InAl3P4 (P-43m), Nb on Al's site, an ordered alloy; r2SCAN meta-GGA; shortest Nb–P bond length, q = -1: 2.49 Å; Δr(Nb) from the lattice site, q = -1: 0.01 Å